First-principles data

one-shot HSE06 on r2SCAN+rVV10 orbitals and geometries predicts that an unsupported (010) nanosheet comprising 6 cationic layers of orthorhombic Pca21-ZrO<sub>2</sub> (polar axis along c, 1 O replaced by NH on each surface per 27 Å² cell) (remark: not checked against measurements; sensitive to the arrangement of H; the k-mesh can miss a band edge) has an electron affinity (from the bulk band edge, mean of both faces) of 1.95 eV. r2SCAN gives an O vacancy with added F near the interface of amorphous Al2O3 on amorphous InGaZn4O7 (0.4 Å into the amorphous Al2O3 from interface 2) (remark: one site in one model; a nearby site is lower; a lower state of another sort isn't counted; includes a wider rearrangement of the stack; an unsure charge correction; a lower structure may be missing; not checked against measurements) a passivation reaction energy (negative if exothermic) exchanging atoms with F2 molecules (Fermi level at mid-gap of amorphous InGaZn4O7) of -3.93 eV and a passivation reaction energy (negative if exothermic) from HF, releasing 1/2 H2 (Fermi level at mid-gap of amorphous InGaZn4O7) of -1.11 eV. HSE06 predicts that the Co<sub>Si</sub> defect in diamond cubic elemental silicon (charge 0, spin 1/2, about C3v symmetry, nucleus: Si with 4 Si at 2.35 to 2.38 Å, 3.81 Å from the atom with the most spin, mean of 6 alike) (remark: not fully relaxed; may be spin-contaminated; the isotropic part lacks core polarization) has an isotropic ²⁹Si hyperfine coupling a of 1.37 MHz and an axial ²⁹Si hyperfine coupling b (A∥ = a + 2b) of 2.81 MHz. r2SCAN+rVV10 predicts that the short-circuited Mo(110)/Pca2_1-Hf<sub>0.5</sub>Zr<sub>0.5</sub>O<sub>2</sub>(001)/Mo(110) heterostructure (8 cation planes thick, ordered alloy, bcc Mo strained to fit the film, abrupt single-domain model, polarization counted from cubic fluorite, with 1 O added for each outermost cation at its top interface, polarized toward the top interface, planes counted from the interface that the polarization points away from) (remark: not checked against measurements) has an out-of-plane polar cation-anion offset in cation plane 2 of 0.27 Å, an out-of-plane polar cation-anion offset in cation plane 3 of 0.29 Å, an out-of-plane polar cation-anion offset in cation plane 4 of 0.29 Å, an out-of-plane polar cation-anion offset in cation plane 5 of 0.29 Å, an out-of-plane polar cation-anion offset in cation plane 6 of 0.29 Å and an out-of-plane polar cation-anion offset in cation plane 7 of 0.29 Å. r2SCAN+rVV10 gives the reaction O-[C6H12BO2]* + MoO2Cl2 → O-MoOCl2(O[C6H12BO2])* at a full inhibitor layer of pinacolborane (bound by HBpin + H* → BC6H12O2* + H2; 2.8 per nm²) on amorphous SiO<sub>2</sub> surface with an OH density of 4.1 nm⁻² (simulation cell cross-section 1.45 nm²) (remark: an unconfirmed saddle; one patch of a glass that a learned potential made; the reference layer relaxed to a lower form; the slab has a lower form) a reacting B-O distance at the transition state (shorter of two) of 1.49 Å, a reacting B-O distance at the transition state (longer of two) of 1.83 Å and a reacting Mo-O distance at the transition state of 2.10 Å. B2GP-PLYP-D3(BJ)//ωB97X-D3(BJ) predicts that the gas-phase dissociative electron attachment e⁻ + BMe2(NSi2H6) → BMe2⁻ + NSi2H6 (remark: not checked against measurements) has a thermochemical threshold energy at 0 K of 5.81 eV. r2SCAN+rVV10 + transition-state theory with a kT/h prefactor gives V_O near the interface of amorphous HfO<sub>2</sub> deposited on monolayer WSe<sub>2</sub> (2.0 Å into the amorphous HfO2 from interface 1, total charge +2, reaction: H in the O vacancy + H on a nearby anion → the vacancy + H2) (remark: one path at one site in one model; not checked against measurements) a log10 of the zero-point-corrected reverse rate per second (at 125 °C) of 10.6 and a log10 of the zero-point-corrected reverse rate per second (at 400 °C) of 11.8. r2SCAN gives As migration by the interstitial mechanism in wurtzite AlN in P63mc (path: the lowest for long-range travel, charge -1) (remark: a rival form or path lies close; not checked against measurements) a lowest principal value of the saddle's elastic dipole less the ground state's orientation average (positive if it expands the crystal) of -4.9 eV, a middle principal value of the saddle's elastic dipole less the ground state's orientation average (positive if it expands the crystal) of -3.5 eV and a highest principal value of the saddle's elastic dipole less the ground state's orientation average (positive if it expands the crystal) of 12.8 eV. r2SCAN + a Boltzmann size-effect model gives BeTa<sub>2</sub> in I4/mcm, #140 ((100) surface orientation, in-plane transport direction orthogonal to [001], no grain boundaries, purely diffuse surface scattering) (remark: not checked against measurements; its bulk resistivity comes from a calculation that missed its lab check) a square-wire resistivity at 295 K (5 nm wide) of 60.1 μΩ cm, a square-wire resistivity at 295 K (10 nm wide) of 47.6 μΩ cm and a square-wire resistivity at 295 K (20 nm wide) of 41.6 μΩ cm. transition-state theory on rev-vdW-DF2//r2SCAN+rVV10 predicts that MoO2Cl2 adsorbed on a full inhibitor layer of pyrrole (bound by pyrrole → C4H4N* + ½ H2; 4.6 per nm²) on Mo (110), bare (simulation cell cross-section 1.54 nm²) (remark: not checked against measurements; the adsorbed precursor is ionized, so this holds only at about one per cell; with estimated vibrations) has a Arrhenius activation energy of molecular desorption (400 °C) of 0.54 eV, a log10 of the rate constant of molecular desorption in s⁻¹ (250 °C) of 11.2, a log10 of the rate constant of molecular desorption in s⁻¹ (400 °C) of 12.4 and a log10 of the rate constant of molecular desorption in s⁻¹ (550 °C) of 13.1. r2SCAN + harmonic transition-state theory gives a C dangling bond (backed by three C) near the interface of SiO2 on diamond(111) (0.7 Å into the diamond from interface 1, total charge 0, reaction: C• + H2 → C-H + H) (remark: one path at one site in one model; only H's modes are counted; no tunnelling; not checked against measurements) a kinetic isotope effect on the forward rate, hydrogen over deuterium (at 125 °C) of 2.8, a kinetic isotope effect on the forward rate, hydrogen over deuterium (at 400 °C) of 2.3, a kinetic isotope effect on the reverse rate, hydrogen over deuterium (at 125 °C) of 2.4 and a kinetic isotope effect on the reverse rate, hydrogen over deuterium (at 400 °C) of 1.9. LDA gives a bilayer of MoSSe (Se-Mo-S from the bottom) on MoSSe (S-Mo-Se from the bottom) midway between AbA BcB and AbA CaC stacking (sites lettered from the bottom, anions in capitals, doped by two symmetric gates, carriers at 300 K, atoms held fixed) (remark: not checked against measurements) an electronic free energy relative to AbA BcB stacking with 3×10¹³ electrons per cm² of 17.29 meV per unit cell.